crystal & space group & case & method & remark & result \\
\hline
OH-terminated α-cristobalite SiO$_{2}$(101) with 4.9 single Si-OH groups per nm² & - & band of the O-C stretch of CH3 bonded to O (mixed with the Hf-O stretch of O bonded to C and Hf; the highest in wavenumber of 3 such; one mode per cell) at the reacting site before the step O-Hf(OMe)3* + H2O → O-Hf(OH)(OMe)2* + MeOH (earlier: Hf(OMe)4 monomer binds at O-H and loses OMe as MeOH), 1.6 nm² per periodic cell & r²SCAN+rVV10 & - & average length of the stretching bonds 1.398 Å; Cartesian force constant of the bonded pair projected onto the bond axis 23.3 eV/Å²; assigned motion's contribution to the vibrational band 76 % \\
clean Si(001)-(2×1) under +3.0% biaxial strain & - & neutral N atom on Si's site, in-plane supercell area 2.51 nm² & r²SCAN+rVV10 & a bare dimer is flat rather than buckled in some state; includes a rearrangement of the surface; on this stretched face a flat dimer may be lower; the dopant has lost some of that site's bonds & average N–host bond length for N in the second atomic layer 1.80 Å \\
Ti–N bond cleavage in Ti(OH)$_{3}$-NHTi(OH)$_{3}$ (a cluster model of an oxidized titanium nitride surface) by HBr in aqueous solution & - & 1 M pre-complexed etchant, +3 explicit H2O, new metal-ligand bond forms first & ωB97M-V/C-PCM//B3LYP-D4 & this method missed its lab check; no saddle was found, so a constrained structure stands in for it; includes the metal's uptake of water; the metal may hold too few waters; forms with a further bridge, which can be much lower, were left out & ΔG of TS2 vs. separated reactants (Ti–N cleavage, 25 °C) -48.3 kJ/mol \\
a-In–Ga–Zn–O with cation ratio In:Ga:Zn = 5:1:6 & - & O atom (bonded to 4 Zn; 3.80 Å from the defect) at an O vacancy (charge +2; the missing O was bonded to 1 In, 1 Ga and 2 Zn; nearest metals Zn at 1.9 Å, Zn at 2.2 Å, Ga at 2.4 Å, In at 2.6 Å and Zn at 3.1 Å) & DFT (r2SCAN) & such values missed their lab check; a learned potential made the glass & ¹⁷O C_Q 1.54 MHz; η (EFG) 0.89 \\
AlN & - & $\mathrm{Si_{Al}}$-$\mathrm{O_{N}}$ complex, charge +1, spin 1/2, about Cs symmetry, nucleus: Al with 4 N at 1.87 to 1.90 Å, 6.38 Å from the atom with the most spin, mean of 2 alike & PBEsol on HSE06 geometries & this charge is never the stable one & e²qQ/h of ²⁷Al 2.04 MHz; N↑ − N↓ in the atom's Voronoi cell 0.002 electrons \\
amorphous-phase ZrF$_{4}$ & - & reaction Zr(CH3)3* + F* + CH4(g) → Zr(CH3)4* + HF(g) at a top Zr atom (originally bonded to 6 F), 1.39 nm² slab cell & HSE06-D3(BJ)//r²SCAN+rVV10 & not checked against measurements; one site of one small amorphous model & reaction energy of the ligand uptake step 3.53 eV \\
the reaction hfac* + NH3* → Hhfac* + NH2* on Rh(100) & - & Hhfac: hexafluoroacetylacetone (enol), hfac: hexafluoroacetylacetonate & rev-vdW-DF2 & not checked against measurements & reaction energy relative to isolated adsorbed species, without coadsorbate interactions -0.18 eV \\
V_O with added S near the a-HfO$_{2}$/a-In$_{3}$GaZn$_{2}$O$_{8}$ interface & - & 0.1 Å into the a-HfO$_{2}$ from interface 1 & hybrid DFT (HSE06) & one site in one model & integrated spin density in charge state +6 0.00 μB; shortest interatomic distance from the S atom to a bonded neighbour, O, charge state +6 1.496 Å; IAO charge of the S atom, charge state +6 1.78 e \\
Ir self-diffusion along the coincidence interface of Ir(111) with O-terminated α-quartz SiO2(0001) & - & domain-matched at 13:4 surface unit cells, 13.9° twist, SiO$_{2}$ carrying strains of -0.4% and -0.4% & RPBE & the same calculation in r2SCAN missed its lab check; an idealized interface; metastable, as the host can rebuild around the defect & E$_{vf}$ of Ir 0.14 eV; Ir self-interstitial formation energy 1.02 eV \\
a parallel bilayer of GaSe-type AlS on HfS2 in AbC BccB stacking & - & sites lettered from the bottom, anions in capitals, strained to a common lattice & r²SCAN+rVV10 & not checked against measurements & E$_{VBM}$ − E$_{vac}$ (top-side vacuum, k at 0.30 of Γ→K) -6.303 eV; layer 1 character of the valence-band maximum (bottom layer = 1) 9 %; layer 2 character of the valence-band maximum (bottom layer = 1) 91 %; CB edge position (M point) vs. top vacuum level -5.141 eV; layer-projected weight of the conduction band minimum (CBM) on layer 1 from the bottom 100 %; layer-projected weight of the conduction band minimum (CBM) on layer 2 from the bottom 0.00 % \\
a-In–Ga–Zn–O with cation ratio In:Ga:Zn = 3:1:1 & - & O atom (bonded to 2 In and 2 Zn; 3.58 Å from the defect) at interstitial H (charge +1; as a hydroxyl; nearest metals In at 2.4 Å, Zn at 2.5 Å, Zn at 2.6 Å, In at 2.6 Å and In at 2.6 Å) & HSE06 on r²SCAN geometries & such values missed their lab check; a learned potential made the glass & ¹⁷O C_Q -1.76 MHz \\
aqueous conversion of [Y(C2H7O7P2)(H2O)6]²⁺ (square antiprismatic, singlet, ligand bound by 2 phosphoryl O, protonated at alcohol O and phosphoryl O ×3) to [Y(C2H7O7P2)(H2O)8]²⁺ (capped square antiprismatic, singlet, ligand bound by 1 phosphoryl O, protonated at alcohol O and phosphoryl O ×3) & - & balanced by liquid water; ligand, in any protonation state: 1-hydroxyethane-1,1-diphosphonate & ωB97M-V/SMD//B3LYP-D4 with 12 explicit outer waters and a learned potential's vibrations & not checked against measurements; unsure by about 10 kJ/mol & ΔG° at 25 °C 17.0 kJ/mol \\
the transition state in the aqueous oxidation of the Si-H bond of SiH(GeH3)2-H (a cluster model of SiGe) by H2O2 with HCl & - & 3 further explicit waters, etchant at 1 mol/L, its parts already together, one-step oxidation; at this point: Si-O forms, H-O forms, Si-H breaks, O-O breaks and H transfer & ωB97M-V/SMD//B3LYP-D4 & probably too high, as this functional overestimates saddles with a long O-O bond & Wiberg index of the scissile Si–H bond to the leaving group 0.67; intrinsic atomic orbital (IAO) charge on the Si center 0.33 e; IAO charge on the leaving H -0.03 e; forming-bond Si–O Wiberg index 0.11 \\
bare tetragonal SrTiO3(001), TiO2-ended & - & ordered monolayer of the carboxylic acid C19H38O2 (R-COOH → RCOO* + H*, R = octadecyl, H* on a surface anion), molecules packed at 4.95 per nm², 3 to a cell & r²SCAN+rVV10 on rev-vdW-DF2 geometries & this kind of calculation missed its lab check; such changes were mostly too negative & surface-dipole contribution to the work function change on coating (vacuum-level step, no band bending) -0.71 eV \\
cubic Co & Fm$\bar{3}$m & freestanding 1.1-nm-thick (110)-oriented thin film, number of atomic layers: 9, T: 300 K, transport axis: [001] & DFT-PBEsol & not checked against measurements; a lower magnetic state may have been missed & conductance per unit width in the ballistic limit 19.9 G₀/nm; ballistic conductance per unit cross-sectional area 1.40 ×10¹⁵ S/m²; ballistic conductance per unit area relative to bulk 0.803; fraction of bulk conductivity at the same constant scattering time 0.734; majority-spin ballistic conductance fraction G$_{maj}$/(G$_{maj}$ + G$_{min}$) 34 % \\
the first intermediate in the aqueous cleavage of the Si-Si bond of Si(OH)3-SiH2SiH3 (a cluster model of silicon) by OH⁻ & - & 3 further explicit waters, etchant at 1 mol/L, associative path; at this point: adduct & B3LYP-D4/C-PCM & - & length of the Si–Si bond to the leaving group 2.368 Å \\